CaPd₈Pt₄ [#139] was studied in DFT-r2SCAN, where its ε2 at 3 eV excluding the intraband (Drude) term equals 12 and its ε2 at 5 eV excluding the intraband (Drude) term equals 5.3.
LaPd₉Zn₃ [#12] was studied in DFT-r2SCAN, where its Zn 3d electron count per atom (filled states) equals 10 and its mean energy of the filled zinc 3d states measured from the Fermi level equals -7.20 eV.
Within DFT-r2SCAN, V6AuSn [Pm-3] is found to have a DOS at EF of 1.06 per eV per atom.
Within r²SCAN+U+rVV10, InVI₄ [#12] is found to have a DOS at EF of 0.25 per eV per atom.
HfPd₈Al₂ [#71] was studied in DFT-r2SCAN, where its distance between the nearest palladium and aluminum atoms equals 2.53 Å and its distance between the nearest hafnium and palladium atoms equals 2.71 Å.
AuCr(SO₄)₂ [#12] was studied in r²SCAN+U, where its splitting between the top valence band and the next same-spin band equals 0.00 eV.
Within DFT-r2SCAN, LaCrS₃ [#62] is found to have a me* of 0.59 m0.
Within DFT-r2SCAN, YCoNiSi₂ [#119] is found to have a heat of formation of -0.82 eV atom⁻¹.